DFT results

- Ba3Sr3B2P2O6 in P-6m2: r2SCAN+D3(BJ) electron effective mass 0.98 m_e
- Cd3MgSe2Te2 in P3m1: r²SCAN electron effective mass 0.13 m_e
- KLiZnTe2 in I-4m2: SOGGA electron effective mass 0.16 m_e
- GaAl2P2Sb in I-4m2: LDA electron effective mass 0.34 m_e
- Lu2BrClI4 in Pm: r2SCAN+D3(BJ) electron effective mass 0.84 m_e
- LuSbO4 in C2/c: PBEsol electron effective mass 0.33 m_e
- HfTi2SnC4 in P3m1: PBEsol electron effective mass 0.61 m_e
- Ca2Zn4S2TeSe3 in C2: GLLB-SC electron effective mass 0.20 m_e
- In2SSeTe in Cm: PBEsol (remark: doubtful: the gap is so narrow that the bands may be inverted) electron effective mass 0.09 m_e
- GaAl2B2N5 in R3m: vdW-DF2 electron effective mass 0.44 m_e
- Pb2AlNbO6 in I4/m: HSE06 electron effective mass 0.58 m_e
- TaBiO5 in C2/c: r²SCAN electron effective mass 1.22 m_e
- lithium aluminum disulfide (LiAlS2) in P6_3/mmc: WC electron effective mass 0.50 m_e
- PbZnBr2I2 in C2/m: r2SCAN+rVV10 electron effective mass 0.69 m_e
- HfZrRh2As2 in P-4m2: BEEF-vdW electron effective mass 0.28 m_e
- Ca2MgAl2Se6 in P1: PBEsol electron effective mass 0.31 m_e
- Ca6GeO8 in Fm-3m: r2SCAN+D3(BJ)-ATM electron effective mass 0.42 m_e
- NaLi2P in Fm-3m: mBEEF electron effective mass 0.33 m_e
- Sr2Y2LiAgSe6 in Amm2: MVS electron effective mass 0.59 m_e
- ordered Mg0.5Hg0.5Te in Pmn2_1: HISS electron effective mass 0.11 m_e
- KInSTe in Cc: r²SCAN electron effective mass 0.32 m_e
- CsLiSe in P4/nmm: LDA (remark: doubtful) electron effective mass 0.57 m_e
- Sc3AsS2Se4 in Cm: LDA electron effective mass 0.65 m_e
- YAgTe2 in P2/m: PBEsol electron effective mass 0.27 m_e